With r2SCAN on HSE06 geometries, we obtain for a V_O center in disilicon dinitride oxide (Cmc2₁) (charge -1, spin 1/2, about C1 symmetry, nucleus: N with 3 Si at 1.71 to 1.84 Å, 1.84 Å from the atom with the most spin) a ¹⁴N nuclear quadrupole coupling constant of -2.19 MHz and a ∫(ρ↑ − ρ↓) dV over the atom's Voronoi cell of 0.041 electrons.

Calculations on polar orthorhombic (Pca21) Hf0.5Zr0.5O2 with Nb on 12.5% of the cation sites and compensating vacancies on 3.12% of the cation sites (stress-free, one quasi-random Zr14Hf13Nb4O64 cell, uniform polarization reversal through the tetragonal structure) with DFT-r2SCAN (remark: the same calculation in r2SCAN+rVV10 missed its lab check; the tetragonal structure is no minimum here, so the path may pass by others; real films switch at far lower fields) yield an Ec,int from the path's maximum slope, forward direction of 9.6 MV/cm and an intrinsic coercive field for backward switching, from the steepest slope of the energy path of 7.5 MV/cm.